Calculated properties

## ScInN2 in P2/m
DFT-HSE06 results
remark: doubtful: it includes the strain energy of another functional's geometry
formation energy: -0.9 eV per atom